* gaseous tetrakis(dimethylamido)titanium (Ti(NMe2)4), Ti atom (bonded to 4 N), isolated molecule: r²SCAN+rVV10 Ti-N bond distance 1.91 Å